Computed values

When trigonal Ni3SnTe4 in #164 is calculated with r²SCAN+rVV10, the formation energy per atom is -0.27 eV per atom.